Simulation summary

Sc2BiAlO6 (space group P-6m2)
functional: SevenNet-0 (machine-learned potential)
elastic constant C11: 201.7 GPa
elastic constant C12: 217.4 GPa
elastic constant C13: 109.5 GPa
elastic constant C33: 233.3 GPa
elastic constant C44: 50.08 GPa

ordered Cd<sub>0.5</sub>Zn<sub>0.5</sub>Se (space group P3m1), (0001) biaxial strain, ε = +1%
functional: WC
lowest optical phonon at the zone centre (negative if imaginary): 29.76 cm⁻¹

ZrCo<sub>2</sub> (space group Fd-3m)
functional: PBEsol
lattice constant a: 6.803 Å
density: 8.824 g/cm³
mean distance to the nearest neighbour: 2.543 Å
expt.: a = 6.9 Å (C15), density 8.46 g/cm³

Ni2BiSb (space group P-6m2), on the lattice of Pd2BiSb
functional: PBE
mean distance to the nearest neighbour: 2.734 Å
mean distance from the Ni site to its 8 nearest neighbours: 2.850 Å